Calculated properties

monoclinic ordered LaSn0.5Ge0.5 (P21/m, no. 11); DFT (r2SCAN); absorptive part ε_2 of the interband dielectric function averaged from 800 to 2500 nm: 17
La3Ir2Ga9 (Immm); DFT (r2SCAN); absorptive part ε_2 of the interband dielectric function averaged from 800 to 2500 nm: 40
tetragonal TmCo2B2C (I4/mmm, no. 139); DFT (r2SCAN); absorptive part ε_2 of the interband dielectric function averaged from 800 to 2500 nm: 34
Ti4InBi (Cmmm); DFT (r2SCAN); absorptive part ε_2 of the interband dielectric function averaged from 800 to 2500 nm: 36
tetragonal BaIrZnIn2 (P4/mmm, no. 123); DFT (r2SCAN); absorptive part ε_2 of the interband dielectric function averaged from 800 to 2500 nm: 7.2
tetragonal Zr2Pt2In (P4/mbm, no. 127); DFT (r2SCAN); absorptive part ε_2 of the interband dielectric function averaged from 800 to 2500 nm: 36
rhombohedral Mg13Ir3 (R-3c, no. 167); DFT (r2SCAN); absorptive part ε_2 of the interband dielectric function averaged from 800 to 2500 nm: 37
tetragonal Pa2NiC2 (I4/mmm, no. 139); DFT (r2SCAN); absorptive part ε_2 of the interband dielectric function averaged from 800 to 2500 nm: 21